Simulation summary

Calculations on a (010)-oriented orthorhombic Cu$_2$SnTe$_3$ surface (space group Imm2) (19.3 Å film) with HSE06 hybrid DFT (remark: doubtful) yield a theoretical band gap of 0.24 eV.
Calculations on a (100) film of CaMg2Cu4 (about 8 Å thick (on the ordered crystal's own axes), with Ag for the outermost Cu) with r2SCAN meta-GGA yield a theoretical band gap of 0.00 eV.